First-principles data

## the aqueous cleavage of the Si-Sn bond of SiH2(OH)-SnH3 (a cluster model of SiGeSn) by HF2⁻, 3 further explicit waters, etchant at 1 mol/L, an alternative to the lowest path found, direct path with no adduct
PBE0-D3(BJ)/SMD//B3LYP-D4 results
remark: this method missed its lab check
Gibbs energy barrier at 25 °C (largest rise from the reactants or any minimum reached first): 56.7 kJ/mol

## Ti-site co-substituted CaTiO3 perovskite (1 Zn + 2 Ta, 8-f.u. cell), lowest-energy config. found, stress = 0, SG P1, pseudocubic a ≤ b ≤ c, single domain, 0 K, const. strain
GGA-PBEsol results
remark: the same calculation in r2SCAN+rVV10 missed its lab check; the cell is polar, so this may be a frozen ferroelectric's response; r2SCAN+rVV10 overestimates undoped CaTiO3's permittivity
permittivity between fields of ±1 MV/cm (along b): 137
polarization induced by 1 MV/cm (along b, in the stiffer sense): 10.12 μC/cm²
energy density stored at 1 MV/cm (along b, in the stiffer sense): 4.12 J/cm³
polarization induced by 1 MV/cm (along b, in the softer sense): 13.97 μC/cm²
energy density stored at 1 MV/cm (along b, in the softer sense): 3.99 J/cm³

## cubic Y2O3 (Ia-3), N on O's site next to interstitial H, charge +1, spin 1/2, about C1 symmetry, nucleus: Y with 5 O at 2.19 to 2.29 Å, 1 H at 2.43 Å and 1 N at 2.44 Å, 2.44 Å from the atom with the most spin
DD-PBE0 on HSE06 geometries results
remark: this charge is never the stable one
net spin on the atom (in its Voronoi cell): 0.028 electrons

## InGaZnO4, oxygen recoil atom, layered, Ga/Zn-ordered structure, axes b < a < c, bonded to 3 In and 1 Zn, 182-atom cell at 0 K, kicked along [0.04 1 0.49], 31° from pointing at a bonded neighbour, on a line that passes 1.1 Å from the O atom 2.6 Å ahead
r²SCAN molecular dynamics results
remark: may be off, as a trajectory didn't conserve energy well
farthest excursion of the struck atom (after a recoil of 18.8 eV): 2.96 Å
farthest excursion of the struck atom (after a recoil of 20.6 eV): 3.94 Å

## Ru(0001), with a quarter layer of O in hcp hollows (2×2), Si atom (bonded to O and 3 C) of intact adsorbed SiMe3(OH), coverage 0.99 per nm²
RPBE ΔSCF on r²SCAN+rVV10 geometries results
remark: not checked against measurements; the hole is probably overscreened in this small cell
core-level Si 2p3/2 binding-energy shift (relative to Si bonded to O and 3 C in gaseous SiMe3(OH), after adding the adsorbate-free surface's work function): -0.23 eV

## NO adsorbed on H-terminated Ge(100)-(2×1) with one H per dimer atom, molecularly adsorbed at 0.78 per nm²
HSE06-D3//r²SCAN+rVV10 results
remark: not checked against measurements; at best metastable, as a reacted form is lower in r2SCAN+rVV10
adsorption energy (negative if bound): -0.16 eV

## InP (F-43m), Fe_In at the (111) CTB, rotational twin, charge state 0
HSE06 on r²SCAN geometries (VASP) results
remark: not checked against measurements
segregation energy (on the site nearest the fault plane, negative if bound): -0.006 eV

## hydroxyl-covered anatase TiO2(001) with a terminal OH density of 4.7 × 10¹⁴ cm⁻², surface Ti atom (bonded to 4 O, and to O of the adsorbate; 1.6 Å below the adsorbate-free surface's top heavy atom) beside the adsorbed product of the step OH* + HCOOH → O2CH* + H2O, surface coverage 0.78 nm⁻²
r²SCAN ΔSCF on r²SCAN+rVV10 geometries results
remark: the real surface's full reconstruction is left out; its calibration, in a metal, may not carry over; the product may have lower forms; less sure for a transition metal in a compound
core-level Ti 2p3/2 binding energy (from the vacuum level of the adsorbate-free surface, calibrated to one measured line): 463.15 eV

## Cu impurity at the coincidence-matched Ir(111)/bilayer-graphene heterointerface, 0.83 nm² per solute atom, 13:16 coincidence of surface unit cells, 13.9° in-plane rotation, strain in graphene of -0.5% and -0.5%
r²SCAN+rVV10 results
remark: not checked against measurements; an idealized interface, with no sites tried inside the graphene
free-surface segregation energy from a substitutional site in bulk Ir (negative if bound) (solute on the Ir fracture surface): -0.38 eV

## A-type La2O3, Al_La-Zr_La pair, charge 0, spin 1/2, about Cs symmetry, nucleus: O with 1 Al at 1.84 Å, 1 Zr at 2.20 Å and 2 La at 2.49 Å, 2.2 Å from the atom with the most spin
PBEsol on HSE06 geometries results
remark: this charge is never the stable one
isotropic ¹⁷O hyperfine coupling a: -7.67 MHz
axial ¹⁷O hyperfine coupling b (A∥ = a + 2b): -1.09 MHz
quadrupole coupling eQVzz/h of ¹⁷O: -0.97 MHz
net spin on the atom (in its Voronoi cell): 0.018 electrons

## amorphous In-Ga-Zn-O (In:Ga:Zn = 10:1:1), In atom (bonded to 5 O; to 6 O without the defect; 2.86 Å from the defect) at an O vacancy (charge 0; the missing O was bonded to 3 In and 1 Ga; nearest metals Ga at 1.7 Å, In at 1.9 Å, In at 2.4 Å, In at 2.9 Å and In at 3.5 Å)
r²SCAN results
remark: such values missed their lab check, which had only other elements; a learned potential made the glass
quadrupole coupling C_Q of ¹¹⁵In: 279 MHz
field-gradient asymmetry η: 0.23

## amorphous In-Ga oxide (In:Ga = 1:5), O atom (bonded to 3 Ga; 3.40 Å from the defect) at an O vacancy holding one H (charge +1; as H on metal; the missing O was bonded to 1 In and 2 Ga; nearest metals Ga at 1.8 Å, In at 2.3 Å, Ga at 3.0 Å, Ga at 3.6 Å and Ga at 3.7 Å)
r²SCAN results
remark: not checked against measurements; a learned potential made the glass; includes a lasting rearrangement of the glass; without the cell's charged background, about 0.2 eV higher per unit of positive charge; with the core hole its sign may differ
initial-state O 1s binding-energy shift (relative to its element's mean in the defect-free film): -0.16 eV
initial-state O 1s binding-energy shift (relative to the same atom without the defect): -0.08 eV

## monoclinic HfO2 (P21/c), Ba_Hf-Ta_Hf pair, charge 0, spin 1/2, about C1 symmetry, nucleus: O with 2 Hf at 2.00 to 2.06 Å, 1 O at 2.04 Å and 1 Ba at 2.45 Å, 2.04 Å from the atom with the most spin
r²SCAN on HSE06 geometries results
remark: this charge is never the stable one
quadrupole coupling eQVzz/h of ¹⁷O: -5.93 MHz
net spin on the atom (in its Voronoi cell): 0.419 electrons

## α-cristobalite SiO2(101) with 4.9 single silanols per nm², band of the Si-O stretch of OH bonded to Si (mixed with the bend of OH bonded to Hf and Si; bend of OH bonded to Si; the higher in wavenumber of 2 such; one mode per cell) at the reacting site after the step Hf-O-H* + SiH3(NiPr2) → Hf-O-SiH3* + HNiPr2 (earlier: HfCl4 binds at O-H and loses Cl as HCl, then H2O replaces the grafted group's Cl with OH, releasing HCl (three times)), 1.6 nm² cell
r²SCAN+rVV10 results
remark: such values missed their lab check in r2SCAN+rVV10; the product may have lower forms
harmonic wavenumber: 993 cm-1

## clean monoclinic ZrO2(-111) slab, C atom (bonded to O and Co) of intact adsorbed CoCp(CO)2, surface coverage 0.75 nm⁻²
r²SCAN ΔSCF on r²SCAN+rVV10 geometries results
remark: not checked against measurements; less sure, as electrons probably drifted into a level that the hole pulls down
core-level C 1s binding-energy shift (relative to C bonded to O and Co in gaseous CoCp(CO)2): -1.41 eV
final-state (screening) part of the C 1s shift (relative to C bonded to O and Co in gaseous CoCp(CO)2): -1.70 eV

## In-on-Hf substitutional defect near the amorphous HfO2/amorphous In3GaZn2O8 heterointerface, 2.1 Å deep in the a-HfO2 layer measured from interface 2, bonded to 7 O
HSE results
remark: one site in one model; a metastable level; the glass itself may hold the carrier; this method missed its lab check; includes rebonding
vertical level above valence band of amorphous In3GaZn2O8 (charge 0 to -1): 2.47 eV
relaxation energy after the vertical transition (charge 0 to -1): 1.73 eV
mass-weighted displacement ΔQ between the charge states (0/-1): 7.2 amu^½ Å